First-principles data

Calculations on trigonal TiVSn$_2$S$_8$ (P$\bar{3}$m1) with LDA (remark: doubtful: it includes the strain energy of another functional's geometry) yield a formation energy per atom of -0.78 eV atom⁻¹. Calculations on monoclinic KScS$_2$ (C2) with PBEsol yield a formation energy per atom of -1.55 eV atom⁻¹. With LDA, we obtain for hexagonal CrWPt$_6$ (P$\bar{6}$m2) (remark: doubtful: it includes the strain energy of another functional's geometry) a formation energy per atom of -0.18 eV atom⁻¹. Calculations on Hf3TiS8 (R-3m) with r²SCAN+D3(BJ) yield a formation energy per atom of -1.80 eV atom⁻¹. In the lab, K2UO4 (I4/mmm) shows a formation enthalpy of -451.39 kcal/mol (298 K, solution-reaction calorimetry). Calculations on orthorhombic K$_2$UO$_4$ (Cmmm) with PBEsol yield a formation energy per atom of -2.62 eV atom⁻¹. Calculations on orthorhombic FeMoB$_2$ (Amm2) with mBEEF yield a formation energy per atom of -0.31 eV atom⁻¹. Calculations on monoclinic C$_2$H$_6$Mg (P2$_1$/c) with MACE-MPA-0 (machine-learned potential) (remark: doubtful: it includes the strain energy of another functional's geometry) yield a formation energy per atom of -0.15 eV atom⁻¹. Calculations on tetragonal Pd$_{10}$AlGaAs$_2$ (I4/mmm) with PBEsol yield a formation energy per atom of -0.56 eV atom⁻¹.